* 3C-SiC, Cr(C) defect, charge state +1, 3 unpaired electrons, off-site Cr resembling a vacancy-interstitial pair, free-carrier scattering neglected, defect concentration 1 × 10²⁰ cm⁻³: r2SCAN + T-matrix and Boltzmann transport (remark: this method missed its lab check on dopants that give free carriers; the defect's scattering is probably a little low; leaves out scattering by the defect's spin or reorientation; may not be converged in the phonon mesh) lattice thermal conductivity κ_L at 300 K including only the force-constant perturbation of the defect 211 W/(m K)